DFT results

monoclinic selenium disulphide [C2] / r2SCAN (remark: signs depend on the cell's orientation) / NLO coefficient d14 10.8 pm/V / NLO coefficient d23 6.83 pm/V / NLO coefficient d22 5.30 pm/V / NLO coefficient d16 -0.55 pm/V